DFT results

When Ca₆SiGeN₂ (space group No. 225) is calculated with PBEsol, the heat of formation is -0.75 eV atom⁻¹.